Calculated properties

Ag1 Ca1 Ga2 Ge1 [I4mm] | GGA-PBEsol | cell volume per atom: 19.9 Å^3/atom